Simulation summary

Within PBEsol on HSE06 geometries, Pt replacing Si (Pt<sub>Si</sub>) in 3C-SiC (space group F-43m) (3C phase, S = 3/2 center with net charge -1 e, local symmetry close to T<sub>d</sub>) is found to have a total spin population on the C atoms of 1.50 electrons, a total spin population on the Pt atoms of 0.58 electrons and a total spin population on the Si atoms of 0.91 electrons.
Si replacing Hf neighboring C replacing O (Si<sub>Hf</sub>–C<sub>O</sub>) in ordered Hf<sub>0.5</sub>Zr<sub>0.5</sub>O<sub>2</sub> (space group Pc) (spin-1/2 center of approximate C1 symmetry in the -1 charge state, on the O site bonded to 2 Hf and 2 Zr (mean bond length 2.19 Å), polar o-phase, Hf and Zr ordered on alternate (001) planes) was studied in PBEsol on HSE06 geometries (remark: this charge is never the stable one), where its total spin population on the C atoms equals 0.65 electrons, its total spin population on the Hf atoms equals 0.04 electrons, its total spin population on the O atoms equals 0.22 electrons, its total spin population on the Si atoms equals 0.00 electrons and its total spin population on the Zr atoms equals 0.09 electrons.
Within DD-PBE0 on HSE06 geometries, a H interstitial neighboring C replacing O (H<sub>i</sub>–C<sub>O</sub>) in bixbyite In<sub>2</sub>O<sub>3</sub> (0 charge state, S = 1/2, symmetry close to C1) (remark: this charge is never the stable one) is found to have a total spin population on the C atoms of 0.65 electrons, a total spin population on the H atoms of 0.07 electrons, a total spin population on the In atoms of 0.06 electrons and a total spin population on the O atoms of 0.23 electrons.